Calculated properties

CsAgSiAs2 (C2/m), neutral As vacancy, 30-atom cell; HSE06; calculated widest DOS gap near the Fermi level EF: 0.732 eV; calculated energy gap between occupied and unoccupied states: 0.000 eV
BaMg₂PNO₈ (P3); LDA; atomic volume: 13.8 Å3/atom
Ni₂Ag₂In₅Bi (P3m1), (11-20) surface plane, slab thickness = 9.0 Å; HSE06; calculated band gap: 0.00 eV
CaRh2GaSi (P4/nmm), (100) surface, 8.2 Å film; r2SCAN; work function: 3.91 eV
Pd3CuIn2 (P4/mmm), (110) surface, 4.6 Å film; r2SCAN; mean density of states in a window of roughly ±0.2 eV centred on EF: 0.434 states/eV per atom
CoB (cobalt monoboride) (I4₁/amd), (110) surface plane, slab thickness = 6.2 Å; HSE06; mean density of states in a window of roughly ±0.2 eV centred on EF: 0.280 states/eV per atom
SrIr₄Ga₂Ge₄, (001)-oriented film, roughly 9 angstroms thick, using the ordered phase's crystallographic axes, outermost germanium atoms replaced by lead; r2SCAN; mean density of states in a window of roughly ±0.2 eV centred on EF: 0.356 states/eV per atom
Mg₁₂RhIn₃ (P4/mmm); r²SCAN+D3(BJ); mean density of states in a window of roughly ±0.4 eV centred on EF: 0.407 states/eV per atom
CaMg8Rh4 (C2/m), neutral Rh interstitial, 26-atom cell, from the pure elements; r2SCAN; formation energy: -0.02 eV
ordered ZnS₀.₆₂₅Te₀.₃₇₅ (P3m1), Cd_Zn center (site 6 of 8), 1 of 32 replaced; MACE-MPA-0 (machine-learned potential); energy of substitution: 0.20 eV
LuAuIn (P31m), Ga_Au center (next to 3 In and 6 Lu), 1 of 9 replaced; HISS; mean density of states in a window of roughly ±0.4 eV centred on EF: 0.278 states/eV per atom
Zr₂CoNi (P2₁/m), (010) surface plane, slab thickness = 8.0 Å; PET-OMat-S (machine-learned potential); E_surf: 1.77 J/m2
Fr4HfTe4 (I-42m); MS0 (remark: doubtful: it includes the strain energy of another functional's geometry); formation enthalpy: -1.10 eV/atom
Hf₂VPt (P4/mmm), (110) surface plane, slab thickness = 6.9 Å; vdW-DF2; work function: 4.40 eV
Cr₃Ni (Pm-3n), Pt_Ni center, 1 of 8 replaced; optB88-vdW (remark: doubtful: it includes the strain energy of another functional's geometry); energy of substitution: -0.30 eV
YbZnPb (P6₃mc), (10-10) surface plane, slab thickness = 4.1 Å; LDA (remark: doubtful); mean density of states in a window of roughly ±0.2 eV centred on EF: 0.633 states/eV per atom